{"compound": "ordered Mg0.25Zn0.75Se", "space_group": "#215", "system": "Au(Mg), ordered alloy", "method": "DD-RSH-CAM", "nearest-neighbor Au-Se distance (charge state +1) [Å]": 2.47, "off-centre displacement of the Au atom at charge +1 [Å]": 0.24, "nearest-neighbor Au-Se distance (charge state 0) [Å]": 2.53, "off-centre displacement of the Au atom at charge 0 [Å]": 0.06}
{"compound": "monoclinic As2Se3", "space_group": "P21/c", "system": "interstitial Au", "method": "r²SCAN+rVV10", "nearest-neighbor Au-Se distance (charge state +3) [Å]": 2.54, "nearest-neighbor Au-Se distance (charge state +2) [Å]": 2.55, "nearest-neighbor Au-As distance (charge state +1) [Å]": 2.40, "nearest-neighbor Au-As distance (charge state -1) [Å]": 2.39}